Formula	Symmetry	Case	Method	Volume [Å³ per atom]
Hf3Co4Al	No. 166	-	GGA-PBEsol	14.3
Ru3Co2Al5	No. 166	at 6 GPa	GGA-PBEsol	12.1